Q: What does DFT (r2SCAN) give for MgCoGa (P4122)?
A: The net magnetic moment is 0.4 μB per atom.

Task: estimate the DFT-PBEsol result for Ni3Sb (No. 59).
Answer: net magnetic moment 0.0 μB per atom